amorphous In-Ga oxide (In:Ga = 2:1), O atom (bonded to 3 In; 2.89 Å from the defect) at interstitial H (charge -1; as H on metal; nearest metals In at 1.7 Å, In at 2.7 Å, In at 2.9 Å, In at 3.3 Å and In at 3.4 Å) / r2SCAN (remark: not checked against measurements; a learned potential made the glass; usually not the lowest form at this charge; includes a lasting rearrangement of the glass; without the cell's charged background, about 0.2 eV higher per unit of positive charge; with the core hole its sign may differ) / initial-state O 1s binding energy relative to the average for oxygen in the defect-free film -0.22 eV / initial-state chemical shift of the O 1s XPS binding energy from the same atom's defect-free value -0.15 eV
amorphous In-Ga oxide (In:Ga = 1:5), O atom (bonded to 3 Ga; 2.56 Å from the defect) at interstitial H (charge -1; as H on metal; nearest metals Ga at 1.5 Å, Ga at 3.0 Å, Ga at 3.0 Å, Ga at 3.2 Å and Ga at 3.3 Å) / r2SCAN (remark: not checked against measurements; a learned potential made the glass; usually not the lowest form at this charge; without the cell's charged background, about 0.2 eV higher per unit of positive charge; with the core hole its sign may differ) / initial-state O 1s binding energy relative to the average for oxygen in the defect-free film 0.45 eV / initial-state chemical shift of the O 1s XPS binding energy from the same atom's defect-free value -0.11 eV
non-crystalline In–Ga–Zn oxide with [In]:[Ga]:[Zn] = 1:4:1, O atom (bonded to 1 In, 2 Ga and 1 Zn; 2.82 Å from the defect) at interstitial H (charge -1; as H on metal; nearest metals In at 1.9 Å, In at 2.1 Å, Ga at 2.8 Å, In at 3.0 Å and Ga at 3.0 Å) / r2SCAN (remark: not checked against measurements; a learned potential made the glass; usually not the lowest form at this charge; without the cell's charged background, about 0.2 eV higher per unit of positive charge; with the core hole its sign may differ) / initial-state O 1s binding energy relative to the average for oxygen in the defect-free film 0.34 eV / initial-state chemical shift of the O 1s XPS binding energy from the same atom's defect-free value -0.23 eV
amorphous In-Ga-Zn oxide (In:Ga:Zn = 2:3:1), O atom (bonded to 1 In, 1 Ga and 1 Zn; 3.83 Å from the defect) at an O vacancy with one H 3.4 Å away (charge -1; as H on metal; the missing O was bonded to 2 In, 1 Ga and 1 Zn; the metals nearest to the vacant site are In at 1.5 Å, In at 1.8 Å, In at 2.6 Å, In at 2.8 Å and Ga at 3.4 Å) / r2SCAN (remark: not checked against measurements; a learned potential made the glass; metals trap two of the electrons, and in HSE06 such forms are almost never as stable as charge +1; without the cell's charged background, about 0.2 eV higher per unit of positive charge; with the core hole its sign may differ) / initial-state O 1s binding energy relative to the average for oxygen in the defect-free film -0.03 eV / initial-state chemical shift of the O 1s XPS binding energy from the same atom's defect-free value -0.20 eV
amorphous gallium-zinc oxide (1:2 Ga:Zn), O atom (bonded to 1 Ga and 3 Zn; 3.50 Å from the defect) at an O vacancy holding two H (charge +2; as one H on metal and a hydroxyl; the missing O was bonded to 1 Ga and 3 Zn; nearest metals Ga at 1.7 Å, Zn at 2.3 Å, Zn at 2.8 Å, Zn at 3.0 Å and Zn at 3.4 Å) / r2SCAN (remark: not checked against measurements; a learned potential made the glass; without the cell's charged background, about 0.2 eV higher per unit of positive charge; with the core hole its sign may differ) / initial-state O 1s binding energy relative to the average for oxygen in the defect-free film 0.38 eV / initial-state chemical shift of the O 1s XPS binding energy from the same atom's defect-free value 0.12 eV
non-crystalline In–Ga–Zn oxide with [In]:[Ga]:[Zn] = 1:1:2, O atom (bonded to 2 In and 1 Ga; 3.33 Å from the defect) at interstitial H (charge -1; as H on metal; nearest metals Zn at 1.7 Å, Zn at 1.8 Å, Zn at 2.8 Å, Zn at 3.0 Å and In at 3.0 Å) / r2SCAN (remark: not checked against measurements; a learned potential made the glass; usually not the lowest form at this charge; without the cell's charged background, about 0.2 eV higher per unit of positive charge; with the core hole its sign may differ) / initial-state O 1s binding energy relative to the average for oxygen in the defect-free film -0.02 eV / initial-state chemical shift of the O 1s XPS binding energy from the same atom's defect-free value 0.01 eV
non-crystalline In–Ga–Zn oxide with [In]:[Ga]:[Zn] = 1:2:1, O atom (neighbours Ga at 1.81 Å (which has 4 O), Ga at 1.85 Å (4 O), In at 2.31 Å (3 O); 3.57 Å from the defect) at an O vacancy holding one H (charge -1; as H on metal; the missing O was bonded to 1 In, 1 Ga and 1 Zn; nearest metals In at 1.6 Å, Zn at 1.9 Å, Ga at 2.1 Å, Ga at 3.1 Å and Ga at 3.3 Å) / r2SCAN (remark: not checked against measurements; a learned potential made the glass; it may ionize in a larger cell; metals trap two of the electrons, and in HSE06 such forms are almost never as stable as charge +1; includes a lasting rearrangement of the glass; without the cell's charged background, about 0.2 eV higher per unit of positive charge; with the core hole its sign may differ) / initial-state O 1s binding energy relative to the average for oxygen in the defect-free film -0.20 eV / initial-state chemical shift of the O 1s XPS binding energy from the same atom's defect-free value -0.80 eV
amorphous Ga2O3 (a-Ga2O3), O atom (bonded to 3 Ga; 3.77 Å from the defect) at interstitial H (charge -1; as a hydroxyl; nearest metals Ga at 2.4 Å, Ga at 2.4 Å, Ga at 2.5 Å, Ga at 3.0 Å and Ga at 3.2 Å) / r2SCAN (remark: not checked against measurements; a learned potential made the glass; metals trap two of the electrons; without the cell's charged background, about 0.2 eV higher per unit of positive charge; with the core hole its sign may differ) / initial-state O 1s binding energy relative to the average for oxygen in the defect-free film 0.49 eV / initial-state chemical shift of the O 1s XPS binding energy from the same atom's defect-free value -0.16 eV
amorphous Ga-Zn oxide (Ga:Zn = 2:1), O atom (bonded to 2 Ga and 1 Zn; 3.03 Å from the defect) at interstitial H (charge -1; as H on metal; nearest metals Ga at 1.5 Å, Zn at 2.2 Å, Ga at 2.7 Å, Ga at 3.2 Å and Zn at 3.7 Å) / r2SCAN (remark: not checked against measurements; a learned potential made the glass; usually not the lowest form at this charge; without the cell's charged background, about 0.2 eV higher per unit of positive charge; with the core hole its sign may differ) / initial-state O 1s binding energy relative to the average for oxygen in the defect-free film -0.19 eV / initial-state chemical shift of the O 1s XPS binding energy from the same atom's defect-free value -0.07 eV
amorphous In2O3 (a-In2O3), O atom (bonded to 4 In; 3.13 Å from the defect) (the higher in shift of 2 such) at interstitial H (charge -1; as a hydroxyl; nearest metals In at 2.5 Å, In at 2.6 Å, In at 2.7 Å, In at 2.9 Å and In at 3.0 Å) / r2SCAN (remark: not checked against measurements; a learned potential made the glass; it may ionize in a larger cell; metals trap two of the electrons, and in HSE06 such forms are almost never as stable as charge +1; without the cell's charged background, about 0.2 eV higher per unit of positive charge; with the core hole its sign may differ) / initial-state O 1s binding energy relative to the average for oxygen in the defect-free film 0.25 eV / initial-state chemical shift of the O 1s XPS binding energy from the same atom's defect-free value 0.17 eV
non-crystalline In–Ga–Zn oxide with [In]:[Ga]:[Zn] = 2:1:3, O atom (bonded to 1 Ga and 3 Zn; 3.24 Å from the defect) at an O vacancy holding one H (charge -1; as H on metal; the missing O was bonded to 3 In; nearest metals In at 2.1 Å, In at 2.6 Å, In at 2.6 Å, Ga at 2.6 Å and Ga at 3.1 Å) / r2SCAN (remark: not checked against measurements; a learned potential made the glass; the structure isn't a minimum in HSE06; it may ionize in a larger cell; metals trap two of the electrons, and in HSE06 such forms are almost never as stable as charge +1; without the cell's charged background, about 0.2 eV higher per unit of positive charge; with the core hole its sign may differ) / initial-state O 1s binding energy relative to the average for oxygen in the defect-free film -0.12 eV / initial-state chemical shift of the O 1s XPS binding energy from the same atom's defect-free value -0.07 eV
amorphous Ga-Zn oxide (Ga:Zn = 1:1), O atom (bonded to 2 Ga and 2 Zn; 3.10 Å from the defect) at an O vacancy holding two H (charge +2; as one H on metal and a hydroxyl; the missing O was bonded to 2 Ga and 1 Zn; nearest metals Ga at 1.7 Å, Ga at 1.9 Å, Zn at 2.3 Å, Zn at 2.7 Å and Ga at 3.4 Å) / r2SCAN (remark: not checked against measurements; a learned potential made the glass; without the cell's charged background, about 0.2 eV higher per unit of positive charge; with the core hole its sign may differ) / initial-state O 1s binding energy relative to the average for oxygen in the defect-free film 0.59 eV / initial-state chemical shift of the O 1s XPS binding energy from the same atom's defect-free value 0.10 eV